Simulation summary

amorphous InGaZnO4 (cooled at 270 K/ps), O atom (bonded to 3 In; 2.75 Å from the defect) at an O vacancy holding two H (charge 0; as two H on metals; the missing O was bonded to 2 In and 2 Zn; nearest metals Zn at 1.8 Å, Zn at 2.0 Å, In at 2.2 Å, Ga at 3.4 Å and Ga at 3.5 Å)
functional: HSE06 on r2SCAN geometries
remark: such values missed their lab check; a learned potential made the glass; includes a lasting rearrangement of the glass
¹⁷O quadrupolar coupling constant C_Q: 5.93 MHz